Computed values

regular Si atom (as a self-trapping site) near the interface of SiO2 on Si3N4, a-SiO$_2$ side, 0.8 Å from interface 2, local coordination 1 N + 3 O by HSE06 (remark: one site in one model; one charge is only metastable; this method missed its lab check) → trap energy E$_T$ − E$_V$ for the 0/-1 transition, with respect to the a-Si$_3$N$_4$ valence band 4.67 eV, (0/-1) charge transition level below the CBM of amorphous Si$_3$N$_4$ -0.22 eV, trap energy E$_T$ − E$_V$ for the 0/-1 transition, with respect to the a-SiO$_2$ valence band 7.00 eV, (0/-1) charge transition level below the CBM of amorphous SiO$_2$ 0.47 eV